Simulation summary

compound  symmetry  theory  zero-frequency electronic refractive index  clamped-ion dielectric permittivity ε(∞)  refractive index at 589 nm  long-wavelength refractive-index anisotropy  birefringence Δn at 589 nm  Abbe no.
NaSrScF<sub>6</sub>  No. 163  r²SCAN shifted to the HSE06 gap  1.42  2.01  1.42  0.009  0.010  87